Computed values

Compound  Symmetry  Case  Functional  Remark  Result
neutral Ag atom interacting with a neutral La atom in vacuum  -  state: lowest found, energy reference: free atoms  scalar-relativistic LDA  not checked against measurements  interatomic potential at 0.8 Å 697.9 eV; interatomic potential at 0.9 Å 433.1 eV; interatomic potential at 1 Å 266.9 eV; interatomic potential at 1.1 Å 165.4 eV; interatomic potential at 1.2 Å 103.9 eV; interatomic potential at 1.3 Å 66.00 eV
single F atom inserted into amorphous Ti42Si8N50  -  energetically preferred site, mean of the cells  DFT (r2SCAN)  a most stable site has a host atom moved to another place, and a lower one may have been missed; a learned potential made the glass  distance from F to the nearest host atom 2.07 Å; coordination number of F 3.7
perovskite phase of KNbO3  -  (001) film at +3% biaxial strain, space group Amm2  r2SCAN+rVV10  not checked against measurements  Nb-site ECoN 4.7; max. Nb displacement from ideal site 0.26 angstrom; max. O displacement from ideal site 0.05 angstrom
amorphous In-Ga oxide (In:Ga = 1:5)  -  nearest metal to an H on metal at interstitial H (charge -1)  LAK ΔSCF on r2SCAN geometries  not checked against measurements; a learned potential made the glass; without the cell's charged background, about 0.2 eV higher per unit of positive charge; some sites include a lasting rearrangement of the glass; most sites probably have a lower form  average Ga 2p chemical shift at 8 gallium sites from the mean gallium binding energy in the defect-free film -0.50 eV; Ga 2p BE shift vs. the defect-free film's Ga mean (lowest of 8 Ga sites) -0.65 eV; XPS binding-energy shift of Ga 2p from the gallium average in the defect-free film (highest value among 8 sites where the probed atom is Ga) -0.28 eV
Ru(acac)3 adsorbed on β-Si3N4(0001) with 6.0 NH2 and 6.0 NH per nm²  -  associative (non-dissociative) adsorption at 0.67 nm⁻²  r2SCAN+rVV10  -  surface preparation energy (distortion to the adsorption geometry) 0.02 eV; deformation energy of the adsorbate 0.06 eV; interaction energy of the strained adsorbate and surface in the distortion/interaction analysis -1.06 eV; Ec^nl contribution to E_ads -0.63 eV
initially bare TiN(100), after adsorbing 8.4 F per nm²  -  reaction F(g) → F(surface), 0.71 nm² cell  rev-vdW-DF2//r2SCAN+rVV10  not checked against measurements  mean reaction energy between zero coverage and this coverage -5.24 eV
NiSi  Pnma  Ru on Ni's site  optB86b-vdW on r2SCAN geometries  not checked against measurements  solution energy of Ru relative to bulk Ru and bulk Ni -0.05 eV
gas-phase reaction e + SiHFClI → SiHFCl + I⁺ + 2e  -  -  ωB97M-V//ωB97X-D3(BJ)  not checked against measurements  thermochemical reaction threshold ΔE(0 K) 13.56 eV
amorphous Ta2O5 with 4.7 OH per nm²  -  reaction [C4H9S]* + HfCl4 → Cl* + [C4H9S]HfCl3 at a full inhibitor layer of butanethiol (bound by BuSH + OH* → C4H9S* + H2O; 3.1 per nm²), 1.27 nm² cell, gas at 10 Pa  transition-state theory on rev-vdW-DF2//r2SCAN+rVV10  not checked against measurements; a lower path may exist; from a constrained structure, not a true saddle; one patch of a glass that a learned potential made; the products lie above the transition state; the slab has a lower form; the top may be a constrained point on the way into the layer; with estimated vibrations  log10 of the first-order rate constant for reaction of the adsorbed species, in s⁻¹, at 250 °C 3.6
Al dopant on the Hf site at the 180° (010) domain wall in orthorhombic Pca2_1 Hf0.5Zr0.5O2  -  wall propagation by O passage through the cation plane, tetragonal mode flipped with zero polar-layer shift (local Pbca stacking), (001)-layered cations, defect charge -1, located at (0, 0, 0) of the nonpolar prototype cell, areal defect density 1/(53 Å²)  HSE06 on r2SCAN+rVV10 geometries  not checked against measurements; uncorrected for its images' field, which can attract the wall  energy barrier for the domain wall to step through the defect in the easier direction 0.674 eV; energy barrier for the domain wall to step through the defect in the harder direction 0.931 eV; overall energy barrier for the domain wall to pass the defect, easier direction 1.120 eV; overall activation energy for the domain wall to cross the defect, harder direction 1.132 eV
A15 Mo3Ga  Pm-3n  r2SCAN structure  r2SCAN + SOC + Boltzmann transport with a constant mean free path  the same calculation in r2SCAN missed its lab check  single-band carrier concentration at 295 K from the absolute value of the mean RH 2.82 ×10²² cm⁻³; 295 K Hall mobility per nm of MFP 1.66 cm2/V·s
Rh (rhodium)  #225  Pd solute atom at an Rh lattice site, coherent TB on (111),  DFT (r2SCAN)  -  net atomic charge of Pd from Bader analysis, site nearest the fault plane -0.10 e; dNN(Pd), site closest to fault plane 2.705 angstrom; QTAIM charge of Pd at a site remote from the fault -0.09 e; dNN(Pd) far from the fault 2.706 angstrom; relaxation volume at a bulk-like site far from the fault plane 1.1 Å³
amorphous In-Ga-Zn oxide (In:Ga:Zn = 1:4:1)  -  O atom (neighbours Ga at 1.81 Å (which has 3 O), Ga at 2.09 Å (5 O), In at 2.09 Å (5 O); 3.63 Å from the defect) at interstitial H (charge 0; as a hydroxyl; nearest metals Ga at 2.1 Å, Ga at 2.4 Å, Zn at 2.4 Å, Ga at 2.6 Å and Ga at 3.3 Å)  HSE06 on r2SCAN geometries  not checked against measurements; a learned potential made the glass; it may ionize in a larger cell; this form is never the stable one in HSE06  oxygen-17 isotropic hyperfine coupling (HFC) -46.8 MHz; principal ¹⁷O HFCC (smallest in magnitude) -30.6 MHz; ¹⁷O hyperfine tensor eigenvalue of second-largest magnitude -31.7 MHz; ¹⁷O hyperfine principal value (largest in magnitude) -78.1 MHz
beta-Ga2O3  C2/m  N on O's site next to a vacancy of Ga, charge +3, spin 1/2, on the Ga site with 4 O at a mean 1.84 Å and the O site with 3 Ga at a mean 1.91 Å, about Cs symmetry, nucleus: Ga with 4 O at 1.83 to 1.86 Å, 5.49 Å from the atom with the most spin  DD-PBE0 on HSE06 geometries  the isotropic part lacks core polarization  A_iso(⁶⁹Ga) 7.83 MHz; ⁶⁹Ga anisotropic hyperfine parameter b (A∥ = a + 2b) 0.46 MHz
Cu (copper)  #225  F adatom on the (100) surface, stepped (9 -1 1) surface without reconstruction, 11.4 Å terraces, step edges parallel to [011], one F for every 7.6 Å of step, at the terrace center and 2-fold coordinated by terrace Cu  DFT-PBEsol  converged only to about 0.04 eV  change in work function (Φ − Φ_clean) 0.35 eV
adsorbed CoI on Co(0001)  -  -  rev-vdW-DF2  this method missed its lab check  E_form (ref. Co(s), HI(g), H2(g)) -0.98 eV